Computed values

[r2SCAN] nickel hexafluoroantimonate (NiSb2F12) (I-42d, No. 122): calculated lowest unoccupied minus highest occupied band energy on the Brillouin-zone sampling grid (can exceed the band gap, 0 if smaller than 0.1 eV) = 2.76 eV